Calculated properties

Formula; Space group; Case; Theory; Remark; Result
Ca-Y-Ru compound CaY2Ru; -; (110) thin film, around 10 Å in thickness, indices relative to the ordered structure's axes; HSE06 hybrid DFT; -; density of electronic states g(E) within roughly 0.2 eV on either side of the Fermi level 0.730 states/eV per atom
Nb-Rh compound NbRh5; Cmmm, orthorhombic; (100) surface plane, t_film = 5.7 Å; DFT-LDA; -; density of electronic states g(E) within roughly 0.2 eV on either side of the Fermi level 1.519 states/eV per atom
ordered CuS0.5Te0.5; P4mm, tetragonal; freestanding sheet, N = 2 layers; DFT-LDA; -; density of electronic states g(E) within roughly 0.2 eV on either side of the Fermi level 0.659 states/eV per atom
Rh3Al; I4/mmm; -; HSE06 hybrid DFT; -; "density of electronic states g(E) within roughly 0.2 eV on either side of the Fermi level 0.373 states/eV per atom; average electron speed at the Fermi level 3.757 10⁵ m/s"
Mg3Sc4Cu; P4/mmm; (110) surface, 6.9 Å film; DFT (PBEsol); -; density of electronic states g(E) within roughly 0.2 eV on either side of the Fermi level 1.406 states/eV per atom
YScRuAg; P4mm; (110) surface, 4.7 Å film; r2SCAN meta-GGA; -; density of electronic states g(E) within roughly 0.2 eV on either side of the Fermi level 0.671 states/eV per atom
Sc-Pd-Ga compound ScPd2Ga; P6_3/mmc, hexagonal; (10-10) surface plane, t_film = 3.7 Å; HSE06 hybrid DFT; -; density of electronic states g(E) within roughly 0.2 eV on either side of the Fermi level 0.519 states/eV per atom
Ba-Mg-Pt compound BaMg5Pt2; Immm, orthorhombic; (100) surface plane, t_film = 10.8 Å; r2SCAN meta-GGA; doubtful; density of electronic states g(E) within roughly 0.2 eV on either side of the Fermi level 0.432 states/eV per atom
magnesium platinum gallium germanide Mg3PtGa3Ge2; P-62m, hexagonal; (10-10) surface plane, t_film = 11.7 Å; r2SCAN meta-GGA; -; density of electronic states g(E) within roughly 0.2 eV on either side of the Fermi level 0.217 states/eV per atom
zirconium iridium phosphide ZrIrP; P-62m, hexagonal; (10-10) surface plane, t_film = 16.6 Å; DFT (PBEsol); doubtful: the cell's symmetry or starting geometry may have kept it from a lower structure; density of electronic states g(E) within roughly 0.2 eV on either side of the Fermi level 0.657 states/eV per atom
In-Ga-Bi compound In6Ga2Bi; C2/m, monoclinic; (010) surface plane, t_film = 7.0 Å; DFT (PBEsol); -; density of electronic states g(E) within roughly 0.2 eV on either side of the Fermi level 0.468 states/eV per atom
V4N3; I4/mmm; (100) surface, 10.1 Å film; DFT (PBEsol); -; density of electronic states g(E) within roughly 0.2 eV on either side of the Fermi level 0.731 states/eV per atom
Ta2AlC MAX phase; P63/mmc; (10-10) surface, 5.3 Å film; HSE06 hybrid DFT; doubtful; density of electronic states g(E) within roughly 0.2 eV on either side of the Fermi level 0.323 states/eV per atom
La-Ni-Au compound La2NiAu2; C2/m, monoclinic; -; r²SCAN+rVV10; -; density of electronic states g(E) within roughly 0.2 eV on either side of the Fermi level 0.558 states/eV per atom
tin arsenide SnAs; -; (10-10) thin film, with a thickness of about 10 Å; TASK; doubtful; density of electronic states g(E) within roughly 0.2 eV on either side of the Fermi level 0.338 states/eV per atom
Ni-Sn compound Ni2Sn3; P6_3/mmc, hexagonal; (0001) surface plane, t_film = 18.5 Å; r2SCAN meta-GGA; -; density of electronic states g(E) within roughly 0.2 eV on either side of the Fermi level 0.431 states/eV per atom